Simulation summary

At the r2SCAN+U level, F10Ni6O [P-1, triclinic] shows a largest atom-resolved magnetic moment of 1.75 μB, a saturation magnetization of 0.00 T and an energy of the lowest non-ferromagnetic order relative to the ferromagnetic state of -17 meV per magnetic atom.

At the the study of doping limits (r2SCAN, against HSE06's band edges) level, In7O12Sc [C2/c, monoclinic] shows a p-type Fermi-level pinning energy above the valence-band maximum of 0.92 eV and an n-type doping limit below the conduction band minimum of -1.56 eV.

At the r2SCAN level, GaSi23 [Pm-3n, cubic] shows a density ρ of 2.25 g/cm^3, a signed distance to the hull of all other phases (positive above) of 132 meV per atom, a crystal binding energy relative to isolated atoms of 4.46 eV atom⁻¹ and an electronic density of states at the Fermi level N(EF) of 0.18 per eV per atom.

According to r2SCAN+rVV10, K2SbScSe4 [R-3m, rhombohedral] has a density ρ of 4.28 g/cm^3, a signed distance to the hull of all other phases (positive above) of 22 meV per atom and a crystal binding energy relative to isolated atoms of 3.78 eV atom⁻¹.

At the HSE06 level, zincblende gallium(III) arsenide shows a calculated direct band gap of 1.45 eV. Experimentally, GaAs (F-43m) has a band gap of 1.4 eV (cubic, 298 K).

At the HSE06 level, Nb2Pt3S8 [Pbam, orthorhombic] shows a calculated direct band gap of 1.06 eV and a calculated band gap with SOC of 0.81 eV.

According to r2SCAN, Al16Hf16HgNi31 [I-4m2, tetragonal] has a density ρ of 9.86 g/cm^3, a signed distance to the hull of all other phases (positive above) of 39 meV per atom, a crystal binding energy relative to isolated atoms of 5.35 eV atom⁻¹ and an electronic density of states at the Fermi level N(EF) of 0.67 per eV per atom.

At the r2SCAN level, Co3Mn2Pt7 [P-3m1, trigonal] shows a net magnetic moment μ of 1.3 μ_B/atom.

According to r2SCAN+U, CsLiNi12O18Sb2 [Cm, monoclinic] has a formation energy from the elements of -1.4 eV atom⁻¹.

At the r2SCAN level, Cu6Pd25S14Tl(10-1) [Pm, monoclinic] (remark: on the TlCuPd4 side of (10−1), next to Cu and Pd) shows a dissociative chemisorption energy of H2 with fragments on neighbouring sites at the r²SCAN level of -0.90 eV.

At the the study of a defect (r2SCAN, against HSE06's band edges) level, Si on V's site in CsVN2 [Fd-3m] shows a dopant E_form (mid-gap Fermi level) of 0.41 eV.

According to r2SCAN+rVV10, AgCd2InS4 [Cmmm, orthorhombic] has a V/N of 20 Å³ per atom.

At the r2SCAN level, PaSb2Y [P4/nmm, tetragonal] shows a V/N of 30 Å³ per atom.

According to r2SCAN, O7TaY3 [Cmcm, orthorhombic] has a density ρ of 6.41 g/cm^3, a signed distance to the hull of all other phases (positive above) of -10 meV per atom and a crystal binding energy relative to isolated atoms of 7.37 eV atom⁻¹.

At the r2SCAN level, C9Ce8Th [I4/mmm, tetragonal] shows a V/N of 18 Å³ per atom.

According to r2SCAN+rVV10, N4Si2Ti [P-3m1, trigonal] has a V/N of 10 Å³ per atom.

According to r2SCAN+rVV10, K2Mg6NaO12RbSn2(001) [C2/m, monoclinic] (against: ZnO) has an ionization potential (semilocal DFT) of 1.31 eV and an electron affinity Eea calculated with a semilocal XC functional of -2.75 eV.

According to the study of a defect (r2SCAN, against HSE06's band edges), Se vacancy in Cs2Pd3Se4 [Fmmm] has a mid-gap defect formation energy in the most favourable chemical-potential limit of 1.07 eV.

According to r2SCAN, Ni12TiV3 [P4/mmm, tetragonal] has a V/N of 11 Å³ per atom.

At the r2SCAN+rVV10 level, HN6Rb2Re3 [P63/mcm, hexagonal] shows a V/N of 13 Å³ per atom.

According to r2SCAN, BBe4NO4(11-20) [R3m, rhombohedral] has a surface energy σ of 1.7 J m⁻².

At the r2SCAN level, Ba5Ta4O14 [Cmmm] shows a modulus of elasticity in shear of 72 GPa and a tensile modulus of 186 GPa.

At the r2SCAN level, AlBeO7Sm3 [P63, hexagonal] shows a formation energy from the elements of -3.5 eV atom⁻¹.

According to r2SCAN, Sc2IF5 [P4/mmm] has a formation energy from the elements of -3.8 eV atom⁻¹.

According to r2SCAN, MgScReN4 [Pnma] has a compression modulus of 135 GPa.

At the r2SCAN level, B8Pb2Zr5 [P-6m2, hexagonal] shows a density ρ of 7.91 g/cm^3, a signed distance to the hull of all other phases (positive above) of 47 meV per atom, a crystal binding energy relative to isolated atoms of 6.43 eV atom⁻¹ and an electronic density of states at the Fermi level N(EF) of 0.27 per eV per atom.

At the r2SCAN level, BaO2Pb(22-1) [C2/c, monoclinic] shows a surface energy σ of 0.3 J m⁻².

At the LDA level, C4Sn3Ta2Ti4 [P-6m2, hexagonal] shows a net magnetic moment μ of 0.0 μ_B/atom.

According to r2SCAN, Al3Gd2NaO12Si2 [I41/acd, tetragonal] has a formation energy from the elements of -3.3 eV atom⁻¹.

According to HSEsol, NaPt2Au3O6 [C2/m] has a net magnetic moment μ of 0.0 μ_B/atom.

At the r2SCAN+U+rVV10 level, cuprite (copper(I) oxide) shows a signed distance to the hull of all other phases (positive above) of -19 meV per atom.

According to RPBE, Mo6N36RbSi18Ta3(100) [Amm2, orthorhombic] has a DFT-RPBE adsorption energy E_ads of O of 3.25 eV.